Simulation summary

Formula; Case; Theory; Remark; d_min(Ga–O) [Å]; Longest Ga–O bond length [Å]; Substrate–adsorbate bond distance d(Ga–C) [Å]
bare β-Ga2O3(010); "surface Ga atom (bonded to 3 O, and to C of the adsorbate; 0.3 Å above the adsorbate-free surface's top heavy atom) beside reacted AlMe2(OiPr) (split into C4H10AlO (on Ga and O) and CH3 (on Ga)), coverage 0.73 per nm²"; r²SCAN+rVV10; "the surface is metastable, as it has a lower form; other products may be lower"; 1.91; 1.93; 1.94